CuW₂Ti in P4/nmm, tetragonal by r2SCAN => net spin moment 0.00 Bohr magnetons per atom
NpSbO in P4/nmm, tetragonal by r2SCAN => net spin moment 0.00 Bohr magnetons per atom